First-principles data

formula & system & method & nearest Al neighbour distance from the Mn solute [angstrom] & nearest Ru neighbour distance from the Mn solute [angstrom] & net atomic charge of the Mn solute (Bader) [e] & on-site moment of the Mn solute by Hirshfeld population analysis [μB] & Mn solute Voronoi volume [Å3] \\
\hline
Mn substituting for Ru at the Σ5 (210)[001] symmetric tilt grain boundary in CsCl-type RuAl & most stable site, one solute atom per 1.19 nm² & r2SCAN meta-GGA & 2.48 & 2.53 & 0.55 & 3.51 & 15.0 \\